First-principles data

When the (100) surface of Cu5Sn (space group #65) (d_slab = 7.6 Å) is calculated with PBEsol, the surface energy is 1.4 J/m².
When the (11-20) surface of Ni2AuSn4 (space group R-3m) (4.2 Å film) is calculated with HSE06 (remark: doubtful: it includes the strain energy of another functional's geometry), the surface energy is 0.9 J/m².
When the (001) surface of Ti2MoGe6 (space group #21) (d_slab = 13.4 Å) is calculated with r2SCAN, the surface energy is 1.6 J/m².
When the (100) surface of V5Mo (space group Cmmm) (8.5 Å film) is calculated with PBEsol, the surface energy is 2.7 J/m².
When the (010) surface of Ti2AgAl3 (space group Cmmm) (6.2 Å film) is calculated with r2SCAN+SOC, the surface energy is 2.0 J/m².
We ran optB88-vdW on the (11-20) surface of TiTaC (space group P3m1) (6.1 Å film) (remark: doubtful: it includes the strain energy of another functional's geometry) and found that its surface energy is 3.3 J/m².
When the (11-20) surface of SrCa2Zn2Si2 (space group #166) (d_slab = 8.3 Å) is calculated with PBEsol, the surface energy is 1.0 J/m².
We ran PBEsol on the (010) surface of Ti2VSi2Ge (space group #65) (d_slab = 8.6 Å) and found that its surface energy is 1.3 J/m².
When the (110) surface of MgSc2Pd3 (space group P4/mmm) (9.3 Å film) is calculated with HSE06 (remark: doubtful: it includes the strain energy of another functional's geometry), the surface energy is 1.2 J/m².
We ran TPSS on the (101) surface of Ra2TeH2 (space group I4/mmm) (4.2 Å film) (remark: doubtful: it includes the strain energy of another functional's geometry) and found that its surface energy is 0.4 J/m².
When the (101) surface of UCuSb2 (space group #129) (d_slab = 3.9 Å) is calculated with PBEsol, the surface energy is 1.1 J/m².
We ran PET-OMat-S+D3(BJ) (machine-learned potential) on the (100) surface of K5AuCl4 (space group #12) (d_slab = 12.9 Å) and found that its surface energy is 0.4 J/m².